Compound, Symmetry, Case, Theory, Remark, Result
"Cu_2 on Cl-terminated Si(100)-(2×1), one Cl per dimer atom", -, prior to any reaction with the substrate, GGA-PBEsol, the same calculation in r2SCAN+rVV10 missed its lab check; an atom lies within the surface; rests on an intact structure that is metastable against reacting with the surface, E(heaped or upright) − E(flat-lying) -0.19 eV
"AlSe/SnS2 bilayer with AlSe in the GaSe structure on top, parallel, AbC BccB stacking", -, "stacking order: bottom → top, anions: uppercase, in-plane lattices: strained to match", r2SCAN+rVV10, not checked against measurements, "vacuum-aligned VBM (upper-side vacuum as zero, at 0.31 of the Γ-to-K path) -6.062 eV; layer-resolved VBM weight (layer 1, numbered bottom to top) 7 %; layer-resolved VBM weight (layer 2, numbered bottom to top) 93 %; CB edge position (M point) vs. top vacuum level -5.171 eV; CBM weight on layer 1 from the bottom 99 %; CBM weight on layer 2 from the bottom 1 %"
Al3Pt2, P-3m1, "freestanding 1.9-nm-thick (10-10)-oriented thin film, 16-layer slab, Al-terminated on both sides", PBEsol on rescaled r2SCAN geometries, this method missed its lab check on elements' work functions, electron work function 3.92 eV
amorphous In-Ga-Zn oxide (In:Ga:Zn = 2:1:3), -, "O atom (bonded to 4 Zn; 2.98 Å from the defect) at an O vacancy holding one H (charge +1; as H on metal; the missing O was bonded to 1 Ga and 3 Zn; nearest metals Zn at 1.8 Å, Zn at 2.0 Å, Zn at 2.3 Å, Ga at 2.9 Å and Zn at 3.4 Å)", HSE06 on r2SCAN geometries, such values missed their lab check; a learned potential made the glass, ¹⁷O C_Q 3.49 MHz